First-principles data

| formula | space group | theory | remark | calculated band gap [eV] |
|---|---|---|---|---|
| Ba2Ni2O5 | R-3m | HSE06 | - | 3.1 |
| GdLuY$_{2}$RuBr$_{5}$ | P4$_{2}$/nnm, tetragonal | HSE06 | - | 0.6 |
| RbKAgO(NO$_{3}$) | P-1, triclinic | HSE06 | - | 2.3 |
| Na4TiO4 | P-1 | r²SCANh | - | 4.8 |
| MgMnIr | P4/nmm | r²SCAN | - | 0.0 |
| Tb2CuO4 | Cmce | r²SCAN+U | 4f levels left out | 1.3 |
| ordered In$_{0.375}$Al$_{0.625}$As | Pm, monoclinic | HSE06 | - | 1.8 |
| scheelite-type YAsO4 | I41/a | r²SCAN | - | 4.9 |